Simulation summary

According to optB88-vdW//rev-vdW-DF2, N2 dissociation (N2* → 2 N*) on Rh(111) with 7.9 preadsorbed NH per nm² (1.01 nm² cell) (remark: not checked against measurements) has a reaction energy with each species adsorbed separately of 1.85 eV.
At the ωB97M-V/SMD//B3LYP-D4 level, the aqueous cleavage of the Si-N bond of Si(NHSiH3)2F-NHSiH3 (a cluster model of silicon nitride) by HF with H3PO4 (3 further explicit waters, etchant at 1 mol/L, its parts already together, associative path) (remark: this method missed its lab check; the change with temperature is unreliable; ωB97M-V's Si-N barriers are far below those from measured etch rates) shows a maximum Gibbs energy rise from the reactants or any on- or off-path minimum to a later transition state at 80 °C of 72.6 kJ/mol, a log10 k (Eyring, per bond, k in s⁻¹, 80 °C, 1 M preassociated etchant) of 2.1, a maximum Gibbs energy rise from the reactants or any on- or off-path minimum to a later transition state at 160 °C of 71.2 kJ/mol and a log10 k (Eyring, per bond, k in s⁻¹, 160 °C, 1 M preassociated etchant) of 4.4.
According to scalar-relativistic Hartree-Fock, an isolated pair of neutral S and Re atoms (lowest electronic state found, relative to the separate atoms) (remark: not checked against measurements) has a V(r = 0.25 Å) of 11052.2 eV, a V(r = 0.3 Å) of 7047.1 eV, a V(r = 0.35 Å) of 4717.9 eV, a V(r = 0.4 Å) of 3272.0 eV, a V(r = 0.45 Å) of 2310.8 eV and a V(r = 0.5 Å) of 1659.7 eV.
According to r2SCAN, the asymmetric 43.1° grain boundary (3 -15 5)/(13 -9 3) (Σ37) in bcc Mo has a site-to-nucleus distance of the largest interstitial site of 2.27 Å.
At the transition-state theory on r2SCAN+rVV10 (no better than guessing on published processes) level, the initial uptake of tetrakis(dimethylamido)hafnium after the inhibitor 1,2,4-triazole (100 Pa; a layer with a one-molecule gap in each cell wherever it stays) on bare W(110) versus amorphous Si3N4 with 4.3 NH2 and 4.3 NH per nm² (precursor at 10 Pa) (remark: this method missed its lab check on sticking probabilities; first steps on ideal surfaces, not a film's selectivity; one patch of a glass that a learned potential made; the slab has a lower form; this approach missed its lab check on selectivity; uptake on W(110) may be too high) shows a log10 of the uptake rate ratio of W(110) to Si3N4 at 150 °C of 0.8, a log10 of the uptake rate ratio of W(110) to Si3N4 at 250 °C of 2.3 and a log10 of the uptake rate ratio of W(110) to Si3N4 at 350 °C of 3.4.
At the r2SCAN level, an O atom (bonded to 1 In and 2 Ga; 2.91 Å from the defect) at interstitial H (charge -1; as a hydroxyl; nearest metals Ga at 2.6 Å, In at 2.7 Å, In at 2.7 Å, In at 2.9 Å and Zn at 3.0 Å) in low-density a-InGaZnO4 (ρ = 5.24 g/cm³) (remark: such values missed their lab check; a learned potential made the glass; metals trap two of the electrons, and in HSE06 such forms are almost never as stable as charge +1; includes a lasting rearrangement of the glass) shows a C_Q (e²qQ/h) of ¹⁷O of 5.28 MHz and an EFG asymmetry parameter η of 0.23.
At the PBEsol on r2SCAN+rVV10 geometries level, CaTiO3 in the perovskite structure with 6 Y and 6 Al substituting for Ca and Ti, respectively, per 8 f.u. (one quasi-random cell, stress-free, space group Pm, pseudocubic axes a ≤ b ≤ c) (remark: not checked against measurements) shows a ⟨Z*aa⟩ of Al of 2.93 e, a site-averaged b-axis Born effective charge of aluminum of 3.21 e, a mean Al Born charge Z* parallel to the c axis of 3.23 e, a ⟨Z*aa⟩ of Ti of 6.39 e, a site-averaged b-axis Born effective charge of titanium of 5.22 e and a mean Ti Born charge Z* parallel to the c axis of 4.85 e.
At the r2SCAN level, an N dangling bond (backed by three Ga) with Se in place of the N near the interface of Al2O3 on GaN(0001) (1.3 Å into the GaN from interface 2, the N face, (000-1), of GaN against Al2O3) (remark: one site in one model; shallow levels aren't counted) shows a stable charge state q for EF anywhere in the GaN band gap of 0.00 e.
According to r2SCAN, an O atom (bonded to 4 In; 2.90 Å from the defect) at interstitial H (charge -1; as H on metal; nearest metals Ga at 1.5 Å, In at 2.3 Å, In at 2.5 Å, In at 3.3 Å and Ga at 3.4 Å) in amorphous In-Ga oxide (In:Ga = 3:1) (remark: not checked against measurements; a learned potential made the glass; usually not the lowest form at this charge; includes a lasting rearrangement of the glass; without the cell's charged background, about 0.2 eV higher per unit of positive charge; with the core hole its sign may differ) has an initial-state O 1s core-level binding energy shift relative to the O average in the defect-free film of 0.20 eV and a defect-induced initial-state shift in the O 1s binding energy of the same atom of -0.01 eV.
According to ωB97M-V//ωB97X-D3(BJ), the gas-phase dissociation GaH2(NMe2)⁻ → GaH(NMe2) + H⁻ (remark: not checked against measurements; the ion is at best metastable) has an energy change on dissociation at 0 K of 2.68 eV.
At the RPBE//rev-vdW-DF2 level, CH3C(N)CH2O adsorbed on Cu(111) (remark: the same calculation in rev-vdW-DF2 missed its lab check) shows a formation energy with CH4(g), NH3(g), H2O(g) and H2(g) as reference species of 5.51 eV.
At the r2SCAN+rVV10 level, (Al, Nb)-codoped t-HfO2 (P42/nmc) with dopants on 6.25% and 6.25% of cation sites, respectively (clamped to the polar phase's (001) plane at -2% biaxial strain, in its own lowest orientation, one quasi-random Hf28Al2Nb2O64 cell) (remark: the tetragonal cell is distorted, and is tetragonal only on average) shows a volume per cation site of 32.85 Å³ and an average biaxial film stress σf (compressive negative) of -3.9 GPa.
According to HISS, H_i in a-In-Ga-Zn-O (In:Ga:Zn = 4:2:3) (Fermi level at the conduction band minimum, against ½H2) (remark: a learned potential made the glass; not checked against measurements) has a sample-to-sample standard deviation of the lowest-energy-site formation energy, charge state +1 of 0.18 eV and a SD over samples of E_f at the most stable site (q = -1, hydride only at q = -1) of 0.40 eV.
According to r2SCAN+rVV10, the etch step (*Si)3Si• + SF6(g) → (*Si)3SiF + SF5(g) (the dangling bond taking F from SF6) on H/Si(111) at a coverage of one H on every top-layer Si atom (1.15 nm² cell) (remark: its k-points omit Γ, so the gap may be too wide) has a calculated thin-slab bandgap (before the etch step, surface states included) of 1.10 eV, a calculated band gap of the thin slab at the transition state, including surface states of 0.84 eV and a calculated Eg (thin slab with surface states, after the step, any gaseous product desorbed) of 1.42 eV.
At the r2SCAN level, Sn-substituted Pca2₁ HfO2, 6.25% of cation sites (stress-free, one quasi-random Hf30Sn2O64 cell) (remark: not checked against measurements) shows a bulk modulus (Voigt–Reuss–Hill average) of 202 GPa and a GH of 114 GPa.
According to RPBE//rev-vdW-DF2, the reaction cyclo[C(CH2CH3)CH(O)CHCHCHCH]* → PhEt* + O* on Ru(10-11) (PhEt: ethylbenzene) has a reaction barrier measured from the adsorbed reactant of 0.31 eV.
At the HSE06-D3(BJ)//r2SCAN+rVV10 level, the reaction SiCl3* + H* → SiCl2* + HCl(g) (elimination from an adsorbed fragment; the group's Cl leaves with the other site's H, and its Si atom bonds to that site) at the two atoms of one dimer (Ge-SiCl3 and Ge-H) on Si(001)-(2×1):H surface, apart from the reacting sites (2.36 nm² cell) (remark: not checked against measurements) shows an activation energy of 2.85 eV and an Ea,rev (from adsorbed products) of 0.94 eV.
According to scalar-relativistic r2SCAN, a single gas-phase pair of neutral S and Fe atoms (lowest electronic state found) has a HOMO level at 0.5 Å separation of -5.04 eV, a HOMO level at 0.6 Å separation of -5.73 eV, a HOMO level at 0.7 Å separation of -4.71 eV, a HOMO level at 0.8 Å separation of -5.35 eV, a HOMO level at 0.9 Å separation of -4.84 eV and a HOMO level at 1 Å separation of -4.46 eV.
At the HSE06 on r2SCAN+rVV10 geometries level, Si-substituted Pca2₁ HfO2, 6.25% of cation sites ((111) film at +2% biaxial strain, one quasi-random Hf30Si2O64 cell) (remark: not checked against measurements; the polar phase is strongly distorted) shows a calculated energy band gap (counting any defect levels) of 6.03 eV.
At the HSE06 on r2SCAN geometries level, an In atom (neighbours O at 2.07, 2.07, 2.07 and 2.12 Å; nearest metal Ga at 3.06 Å; 2.43 Å from the defect) at an O vacancy (charge +1; the missing O was bonded to 3 In and 1 Zn; nearest metals Zn at 1.9 Å, In at 2.0 Å, In at 2.4 Å, In at 2.7 Å and Zn at 3.5 Å) in non-crystalline In–Ga–Zn oxide with [In]:[Ga]:[Zn] = 2:1:1 (remark: a learned potential made the glass; this form is never the stable one in HSE06) shows a s-orbital spin population in the atom's PAW sphere of 0.004 electrons, an on-site p spin magnetisation within the PAW radius of 0.008 electrons and a d-orbital spin population in the atom's PAW sphere of 0.008 electrons.
According to a collision-limit estimate on r2SCAN-D4//PBE0-D3(BJ), the gas-phase reaction SiCl3(NHtBu) → SiCl3 + NHtBu (remark: not checked against measurements) has a common logarithm of an upper bound on the high-pressure-limit rate constant in s⁻¹ at 200 °C of -24.2, a common logarithm of an upper bound on the high-pressure-limit rate constant in s⁻¹ at 300 °C of -16.5 and a common logarithm of an upper bound on the high-pressure-limit rate constant in s⁻¹ at 400 °C of -11.0.
According to r2SCAN+rVV10, an isolated TiO2(101) slab of 6 cation layers cleaved from bulk anatase (I41/amd) (bare) (remark: not checked against measurements) has a surface energy γ (mean of both faces) of 0.86 J/m^2 and an absolute value of the vacuum-level discontinuity across the film of 0.02 eV.
At the transition-state theory on r2SCAN+rVV10 level, tricarbonyl(trimethylenemethane)ruthenium adsorbed on a full inhibitor layer of acetic acid (bound by AcOH + OH* → C2H3O2* + H2O; 6.7 per nm²) on a-HfO2 with a surface OH coverage of 6.7 per nm² (1.19 nm² cell) (remark: not checked against measurements; one patch of a glass that a learned potential made; with estimated vibrations) shows an Arrhenius activation energy of molecular desorption at 250 °C of 0.53 eV, a log10 of the prefactor of molecular desorption in s⁻¹ at 250 °C of 17.6, a common logarithm of k_des in s⁻¹ for the molecularly adsorbed species leaving intact at 150 °C of 11.3 and a common logarithm of k_des in s⁻¹ for the molecularly adsorbed species leaving intact at 250 °C of 12.5.
At the PBE0-D4//rev-vdW-DF2 level, solid In(C17H30N3)(Me)2 (C17H30N3 has SMILES C1CCC(N=C([N-]C2CCCCC2)N2CCCC2)CC1) (molecular crystal, space group Pbcn, 4 formula units per primitive cell, hypothetical packing copied from the Al analogue) (remark: the same calculation in rev-vdW-DF2 missed its lab check on differences between like compounds; the real compound may be bridged, and far less volatile) shows an electronic energy change on sublimation (no vibrational terms) of 125.6 kJ/mol, an estimated sublimation enthalpy ΔH_sub at 298 K (static ΔE_sub − 2RT) of 120.7 kJ/mol and a D4 dispersion contribution to the static sublimation energy of 150.4 kJ/mol.
According to ωB97M(2)//PBE0-D3(BJ), the gas-phase reaction AlH3 + H2S → AlH2(SH) + H2 (remark: not checked against measurements) has a 298 K reaction enthalpy of -102.9 kJ/mol.
According to r2SCAN-D4//PBE0-D3(BJ), the gas-phase reaction SiMe2(OMe)2 + H2O → SiMe2(OH)(OMe) + MeOH (remark: not checked against measurements; the barrier from the reactants' complex may be much higher) has an enthalpy of activation at 298 K (one step, relative to separated reactants) of 95.3 kJ/mol.
At the PBE0-D3(BJ) level, the gas-phase reaction WO2(OMe)2 → WO2(OMe) + OMe shows a W-O bond distance to the departing ligand in the reactant complex of 1.855 Å, a total Mayer-Wiberg bond order to the leaving ligand of 0.90, a relaxed force constant of the cleaved bond, before cleavage of 455 N/m, a total Bader charge of the departing ligand in the reactant complex of -0.53 e and a vertical electronic dissociation energy (unrelaxed fragments) of 465 kJ/mol.
According to r2SCAN, the Mo(i) defect in Al5Mo (R-3c) (remark: this method missed its lab check on diffusion in compounds; its lowest form is Mo on Al's site plus Al interstitial; a lower path may exist) has an Em (∥ c) from the lowest metastable minimum on the path of 1.05 eV and a transition-state energy for migration along the c axis, referenced to the unreconstructed defect of 0.54 eV.
At the RPBE + Boltzmann transport with electron-phonon scattering level, ScGe (Cmcm) (axes c < a < b) (remark: the same calculation in r2SCAN missed its lab check) shows an a-axis phonon-limited resistivity at 295 K of 65.7 μΩ-cm, a b-axis phonon-limited resistivity at 295 K of 35.3 μΩ-cm, an electrical resistivity due to phonon scattering at 295 K, current along c of 11.9 μΩ-cm, a phonon-limited electrical resistivity at 295 K from the direction-averaged conductivity of 23.5 μΩ-cm and an electron mean free path λ at 295 K, from the ρλ product and the phonon-limited resistivity of 7.48 nm.
According to optB88-vdW//rev-vdW-DF2, breakdown of CCN already adsorbed on iridium (211) into CN* and adsorbed C (remark: not checked against measurements) has a reaction energy with each species adsorbed separately of -0.48 eV.
At the r2SCAN ΔSCF on HSE06 geometries level, a Ga atom (bonded to 3 N at 1.94 Å; 2.0 Å from the defect's centre; 6.0 Å into the Al0.25Ga0.75N from the interface at the Ga face (0001) of Al0.25Ga0.75N) at an N vacancy (charge +1; 6.1 Å into the Al0.25Ga0.75N from the interface at the N face (000-1) of Al0.25Ga0.75N) in a stack of Al2O3 on Al0.25Ga0.75N(0001) (remark: atoms' shifts narrowly missed their lab check; one small model of the interface; the glass has partly ordered) shows a Ga 2p binding energy minus its average over interior sites of the Al0.25Ga0.75N without the defect of 0.58 eV.
At the HSE06 + one-dimensional multiphonon theory level, the Ag(Ge) defect in diamond-cubic Ge (Fd-3m) (net spin 0 μB at charge +1 and 1 μB at charge 0) (remark: the spin is unsure; the carrier changes its orbital on the way; from an extrapolated curve; such values missed their lab check badly, and real capture can be far faster) shows a σp(T = 300 K) for direct multiphonon capture of a hole at a defect of charge 0 of 5.6e-14 cm², a σp(T = 150 K) for direct multiphonon capture of a hole at a defect of charge 0 of 7.8e-14 cm², a σp(T = 450 K) for direct multiphonon capture of a hole at a defect of charge 0 of 4.3e-14 cm², a hole trapping coefficient at 300 K via direct multiphonon emission, trap charge state 0 prior to capture of 1.1e-06 cm³/s and an Ea(σp) near 300 K, q = 0 before capture of -0.02 eV.